crystal, space group, functional, "theoretical k-mesh bandgap (can be wider than the actual bandgap, values under 0.1 eV given as 0) [eV]"
NaLuNi2F8, No. 97, PBE+U, 4.31